formula; symmetry; system; functional; remark; result
Ni3Co3Fe2; P-4m2, tetragonal; -0.8% biaxial strain in the (001) plane; PBE; -; volume 11 Å³/atom
CrCuOS; Pm, monoclinic; +3.6% shear strain between [010] and [100]; PBEsol; doubtful: the cell may not be fully relaxed; "shortest bond length from S to its first coordination sphere 2.275 Å; maximum distance from S to its first-shell neighbors 2.673 Å"
FeCsS2; Immm, orthorhombic; +3% biaxial strain in the (001) plane; r2SCAN; -; maximum atom-resolved spin moment 3.366 μ_B
VTi2ZrSi4; Pmm2, orthorhombic; -; PBE; -; volume 15 Å³/atom